{"compound": "zinc-blende GaSb", "space_group": "F-43m", "system": "Fe on Ga's site, charge -1, 4 unpaired electrons, no free-carrier scattering", "method": "r2SCAN + T-matrix and Boltzmann transport", "remark": "this method missed its lab check on dopants that give free carriers; the defect's scattering is probably a little low; leaves out scattering by the defect's spin or reorientation", "lattice thermal conductivity κ_L (300 K, 1e17 defects/cm³) [W/m·K]": 36.2, "lattice thermal conductivity at 300 K for a defect concentration of 1 × 10¹⁸ cm⁻³ [W/m·K]": 36.0, "300 K lattice thermal conductivity at a defect density of 1E19 cm-3 [W/m·K]": 33.7, "lattice heat conductivity for 1 × 10²⁰ defects per cubic centimetre at 300 K [W/m·K]": 23.7, "300 K lattice thermal conductivity at a defect density of 1E21 cm-3 [W/m·K]": 10.4}
{"compound": "rutile germanium oxide", "space_group": "No. 136", "system": "C at the O position, charge -1, 1 unpaired electron, no free-carrier scattering, averaged over directions", "method": "r2SCAN + T-matrix and Boltzmann transport", "remark": "this method missed its lab check on dopants that give free carriers; the defect's scattering is probably a little low; leaves out scattering by the defect's spin or reorientation", "lattice thermal conductivity κ_L (300 K, 1e17 defects/cm³) [W/m·K]": 53.5, "lattice thermal conductivity at 300 K for a defect concentration of 1 × 10¹⁸ cm⁻³ [W/m·K]": 53.5, "300 K lattice thermal conductivity at a defect density of 1E19 cm-3 [W/m·K]": 53.0, "lattice heat conductivity for 1 × 10²⁰ defects per cubic centimetre at 300 K [W/m·K]": 48.9, "300 K lattice thermal conductivity at a defect density of 1E21 cm-3 [W/m·K]": 33.3}